DFT results

formula  space group  case  functional  result
TiV2NiSi2  R-3m  -3% biaxial strain in the (0001) plane  PET-OMat-S (machine-learned potential)  volume per atom 15.1 Å^3/atom
orthorhombic Hf3Ir4Si4  Immm  -  r²SCAN  mass density 13.75 g/cm^3; mean NN distance 2.485 Å; a 3.883 Å; lattice constant b 6.853 Å; lattice parameter c 12.86 Å; average nearest-neighbor distance at the 10-coordinate Ir site 2.705 Å
tetragonal BaSnZrTiO6  P4mm  -  r²SCAN  ΔHf -3.03 eV per atom
SO3  P21/c  +2.25% shear strain between [001] and [010]  r2SCAN+D3(BJ)  calculated direct band gap 6.230 eV
tetragonal Bi2O2Se  I4/mmm  shear strain of +1.5% between the [001] and [100] directions  vdW-DF2  energy relative to the unstrained structure 0.038 meV per atom; τ 0.033 GPa
Be2Mg3Se2Te3  R3m  +1% biaxial strain in the (0001) plane  GGA-PBEsol  average electron effective mass 0.22 m₀
tetragonal NaNbO3  P4mm  shear strain of +3.6% between the [001] and [110] directions  DFT-LDA  energy relative to the unstrained structure 2.310 meV per atom; τ 1.934 GPa
tetragonal La5YSe4  I4/m  -  GGA-PBEsol  volume per atom 28.6 Å^3/atom